Simulation summary

DFT-LDA run on YScInN3 (space group C2/m, No. 12), at 4 GPa finished: theoretical energy gap = 1.02 eV
DFT-LDA run on Mn2As (space group P4/nmm), spins ferromagnetic finished: DOS near E_F (about ±0.2 eV) = 0.535 states/eV per atom, DOS spin polarization near E_F = -48.27 %, max. atomic spin moment m_s = 3.119 Bohr magnetons [observed: Mn2As (tetragonal, P4/nmm): ordered moment = 3.7 μB (powder, for Mn, Mn(I) site, neutron diffraction)]
DFT (PBE) run on ordered Zr0.75Hf0.25O2 (space group P-4m2, No. 115), +2.25% biaxial strain in the (001) plane, other dimensions held finished: energy difference ΔE with respect to the unstrained lattice = 19.52 meV per atom, ⟨σ_∥⟩ (tension positive) = 11.64 GPa
PBE+U run on K3FeF6 (space group Fm-3m, No. 225) finished: unit cell dimension a = 8.933 Å